When rhombohedral Pt<sub>3</sub>AuBi<sub>8</sub> (space group R-3) is calculated with r²SCAN+rVV10, the computed band gap in the presence of spin-orbit coupling is 0.00 eV. When SrFeBP2O8(OH)2 (space group C2/c) is calculated with r²SCAN+U, the conduction-band density-of-states effective mass is 34 m_0, the conduction-band effective DOS at 300 K is 5e+21 per cm³, the spacing of the two lowest conduction bands in the spin channel of the CBM is 0.04 eV, the hole effective mass is 6.6 m_0, the hole DOS effective mass is 8.5 m_0 and the N<sub>V</sub> (300 K) is 6.2e+20 per cm³. When monoclinic C<sub>15</sub>H<sub>14</sub>ClN (space group Cc) is calculated with r²SCAN+rVV10 shifted to the HSE06 gap, the refractive index for 589 nm light polarised at an angle of 3° to the a-axis is 1.60, the refractive index at 589 nm nearly normal to the ab plane is 1.90 and the n<sub>b</sub>(589 nm) is 2.24. When monoclinic Ag<sub>3</sub>Br<sub>3</sub>Cl<sub>2</sub> (space group Cm) is calculated with r²SCAN+rVV10, the plasma energy is 0.42 eV, the root-mean-square Fermi velocity is 1.31 ×10⁵ m/s, the ρ·λ is 413 ×10⁻¹⁶ Ω m², the smallest principal plasma frequency is 0.15 eV, the maximum plasma frequency is 0.67 eV and the best-axis ρλ is 175 ×10⁻¹⁶ Ω m². We ran r2SCAN on CaRu2Ge2 (space group I4/mmm) and found that its resistivity–mean free path product along the worst axis is 42.1 ×10⁻¹⁶ Ω m². When monoclinic Ca<sub>4</sub>LaPd<sub>2</sub> (space group P2<sub>1</sub>/m) is calculated with r2SCAN, the DOS at E<sub>F</sub> is 0.84 per eV per atom. When NaTlPuF6 (space group P-31c) is calculated with r²SCAN+U, the total magnetic moment per atom is 0.44 Bohr magnetons per atom. When Fe2IrPt5 (space group Pbam) is calculated with r2SCAN, the E<sub>f</sub> is -0.26 eV per atom.